First-principles data

compound  symmetry  case  method  result
FeTi$_{2}$O$_{10}$P$_{2}$  P2$_{1}$/c, no. 14  -  PBEsol+DMFT at 600 K, paramagnetic  largest instantaneous local moment along one axis by DMFT 3.88 μB; paramagnet's largest lasting local moment along one axis by DMFT 3.90 μB; gap of the paramagnet by DMFT 1.5 eV
Zr2Ga  I4/mcm  -  DFT-r2SCAN  shear modulus 58 GPa; Young's modulus 149 GPa
antifluorite magnesium methanide  -  -  DFT-r2SCAN  theoretical band gap 1.1 eV
AgFe2GaTe4  I-42m  -  UppASD on a fit to orders in HSE06  Néel temperature that the spin dynamics takes 310 K; width of the highest magnons' line at 300 K 5.0 THz
GaFe$_{6}$  C2/m, no. 12  (11-1) surface  DFT-r2SCAN  work function 4.0 eV
ZrTi3  P63/mmc  (20-21) surface  DFT-r2SCAN  surface energy 2.0 J/m²
ThAlSi2  P-3m1  -  DFT-r2SCAN  volume 21 Å³ per atom
As2Te2Se  R-3m  -  DFT-r2SCAN  volume 28 Å³ per atom
ScB$_{3}$O$_{6}$  Ibam, no. 72  -  DFT-r2SCAN  volume 9 Å³ per atom
Pb$_{3}$CaTe$_{4}$  Cmmm, no. 65  -  r²SCAN+rVV10  net moment 0.0 μB per atom
MoW$_{4}$O$_{12}$  C2/m, no. 12  -  DFT-HSE06  theoretical band gap 0.0 eV
SnHg$_{2}$Th  I4/mmm, no. 139  -  DFT-r2SCAN  net moment 0.0 μB per atom